{"formula": "N substituting for S in an isolated 2H-WS2 monolayer biaxially stretched by 4%", "xc": "r²SCAN+rVV10", "remark": "a lower bound, as the guest's own compounds aren't counted; not checked against measurements", "E_form of the neutral defect, W-rich, N reference: N2 gas [eV]": 0.71, "E_form of the neutral defect, S-rich, N reference: N2 gas [eV]": 1.91}
{"formula": "pseudomorphic Ni on bare TiN(111), ending in Ti", "xc": "RPBE", "remark": "the same calculation in r2SCAN+rVV10 missed its lab check on wetting; the slab's magnetism may be an artefact", "ΔEf (ML 1) per atom vs. unstrained bulk metal, negative for wetting [eV]": -0.33, "per-atom energy of added monolayer 2 with the unstrained bulk metal as zero [eV]": 0.71, "per-atom energy of added monolayer 3 with the unstrained bulk metal as zero [eV]": 0.36, "Δγ = (EML/sub − E_sub − N E_bulk)/A [J/m2]": -0.68, "Eb(1 ML) = (E_slab + N E_atom − EML/slab)/N [eV]": 4.46}
{"formula": "amorphous InGaZnO4 of low density (4.75 g/cm³)", "case": "O atom (bonded to 2 In and 2 Ga at 1.89 to 2.34 Å), defect-free, quenched sample 6", "xc": "HSE06 on r²SCAN geometries", "remark": "such values missed their lab check; a learned potential made the glass", "C_Q (e²qQ/h) of ¹⁷O [MHz]": 1.90}
{"formula": "CHCHCCH adsorbed on the Mo(110) surface", "xc": "rev-vdW-DF2", "remark": "this method missed its lab check", "formation energy w.r.t. CH4(g) + H2(g) [eV]": 2.37}
{"formula": "Al2O3 on InAs(001) with In termination", "case": "mean line of the regular Al atoms inside the amorphous Al2O3 in a stack", "xc": "PBEsol on HSE06 geometries", "remark": "one small model of the interface; the frozen core made Al's shifts 12% off in test molecules", "spread (standard deviation) of initial-state 2p core-level shifts among aluminum atoms [eV]": 0.33}
{"formula": "gas-phase dissociative electron attachment e⁻ + Me2SO → CH3S(O)CH2⁻ + H", "case": "parent molecule: dimethyl sulfoxide", "xc": "CCSD(T)//ωB97X-D3(BJ)", "remark": "not checked against measurements", "Eth (thermochemical, 0 K) [eV]": 2.64}
{"formula": "an isolated pair of neutral O and Te atoms", "case": "lowest electronic state found, relative to the separate atoms", "xc": "scalar-relativistic ωB97M-V", "remark": "not checked against measurements", "V(r = 0.2 Å) [eV]": 7701.3, "V(r = 0.25 Å) [eV]": 4748.2, "V(r = 0.3 Å) [eV]": 3123.7, "V(r = 0.35 Å) [eV]": 2175.7, "V(r = 0.4 Å) [eV]": 1571.9, "V(r = 0.45 Å) [eV]": 1149.9}
{"formula": "the reaction HCHO* → CH2* + O* on Al/Rh-terminated RhAl(110)", "xc": "optB88-vdW//rev-vdW-DF2", "remark": "not checked against measurements", "surface reaction energy ΔE, each adsorbate in its own cell [eV]": -0.41}
{"formula": "m-HfO2 (P21/c)", "case": "clamped to the polar phase's (111) plane at +1% biaxial strain, in its own lowest orientation", "xc": "r²SCAN+rVV10", "density ρ [g cm⁻³]": 10.689, "effective polar-mode frequency [1/cm]": 343}
{"formula": "a free-standing (111) film of 2 cation layers cut from polar orthorhombic (Pca21) Hf0.5Zr0.5O2", "case": "polar axis c, Hf and Zr in alternate planes, 1×2 cell, with 1 × (O²⁻ added on the positive face and O²⁻ taken off on the negative face) per 91 Å² cell", "xc": "LDA on r²SCAN+rVV10 geometries", "remark": "not checked against measurements", "bulk energy of the parent phase with respect to monoclinic P21/c bulk [meV per cation]": 43.3}
{"formula": "single Mo atom on freestanding h-BN monolayer with a 21.8° tilt grain boundary of pentagon-heptagon (5-7) pairs containing B-B bonds", "case": "where it lands from above", "xc": "r²SCAN+rVV10", "Bader partial charge of molybdenum [e]": 0.23, "Hirshfeld spin population of Mo, N↑ − N↓ [μ_B]": 5.29, "net magnetic moment (spin) [μ_B]": 6, "minimum Mo–B distance [angstrom]": 2.57}
{"formula": "an extra Sr atom in amorphous Si3N4", "case": "charge +2, Fermi level at mid-gap, mean over cells' lowest sites", "xc": "HSE06 on r²SCAN geometries", "remark": "not checked against measurements; a learned potential made the glass; the guest binds to a flaw of the glass in some cells", "solution energy (atomic Sr reference) [eV]": -2.93}